First-principles data

## P (P-3m1)
r2SCAN+rVV10 results
formation enthalpy: 0.05 eV/atom
experimental value: P (red): formation enthalpy = -0.187 eV/atom (298 K)

## BaP₄O₁₁ (P2₁/c)
r2SCAN results
formation enthalpy: -2.47 eV/atom

## C₁₆H₁₃IN₂S (P1̄)
r2SCAN+rVV10 results
formation enthalpy: -0.01 eV/atom

## YInTe₂ (P2/m)
r2SCAN+rVV10 results
formation enthalpy: -1.11 eV/atom

## LaAgSbH (P4/nmm)
r2SCAN results
formation enthalpy: -0.80 eV/atom

## Be₂(PO₄)(OH)·2H₂O (P2₁/c)
r2SCAN+rVV10 results
formation enthalpy: -1.96 eV/atom

## CaMg₅In₆ (Immm)
r2SCAN results
formation enthalpy: -0.21 eV/atom

## RbLiNpSe₃ (Cmcm)
r2SCAN+rVV10 results
formation enthalpy: -1.60 eV/atom

## YScCu₂ (P4/mmm)
r2SCAN results
formation enthalpy: -0.21 eV/atom

## SrNi(SeO₄)₂ (R3̄)
r2SCAN+U results
formation enthalpy: -1.42 eV/atom

## Sc₅As₄Se (I4/m)
r2SCAN results
formation enthalpy: -1.69 eV/atom

## HfTeS (P3m1)
r2SCAN+rVV10 results
formation enthalpy: -1.37 eV/atom

## Ba₃SrPt₃ (R3̄)
r2SCAN results
formation enthalpy: -0.78 eV/atom

## Ba₂InBi₄ (I4/mmm)
r2SCAN+rVV10 results
formation enthalpy: -0.61 eV/atom

## TiIr₂Al₈ (Immm)
r2SCAN results
formation enthalpy: -0.66 eV/atom

## NpCm₂O₆ (P3̄m1)
r2SCAN results
formation enthalpy: -3.38 eV/atom

## Sc5Re2C7 (Cmmm)
r2SCAN results
formation enthalpy: -0.61 eV/atom

## Zr₂PtGa₃ (Fmmm)
r2SCAN results
formation enthalpy: -0.77 eV/atom

## NiFeO₃ (R3)
r2SCAN+U results
formation enthalpy: -1.27 eV/atom

## Na₂Pb(BO₃)₂ (R3̄)
r2SCAN results
formation enthalpy: -2.04 eV/atom

## BaSrIr₂ (Amm2)
r2SCAN results
formation enthalpy: -0.30 eV/atom

## Ag₂NbF₈ (C2/m)
r2SCAN+rVV10 results
formation enthalpy: -2.41 eV/atom

## BaCa₃Ni₂ (C2/m)
r2SCAN+rVV10 results
formation enthalpy: -0.01 eV/atom

## Ba3Au (Pnma)
r2SCAN results
formation enthalpy: -0.43 eV/atom

## CsSnAsBr₆ (P312)
r2SCAN+rVV10 results
formation enthalpy: -0.89 eV/atom

## TiNb₄Ir₅ (P4/mmm)
r2SCAN results
formation enthalpy: -0.67 eV/atom

## C₃₄H₂₈N₆O₂ (P1̄)
r2SCAN+rVV10 results
formation enthalpy: -0.04 eV/atom

## EuCuScSe2S (Cmcm)
r2SCAN results
formation enthalpy: -1.75 eV/atom

## LaPu₄S₅ (C2/m)
r2SCAN results
formation enthalpy: -2.23 eV/atom

## TlAgHgF6 (P42nm)
r2SCAN results
formation enthalpy: -1.66 eV/atom

## Y6IrTe2 (P-62m)
r2SCAN+rVV10 results
formation enthalpy: -0.96 eV/atom

## Cs₂CuCdCl₆ (I4/mmm)
r2SCAN+rVV10 results
formation enthalpy: -1.66 eV/atom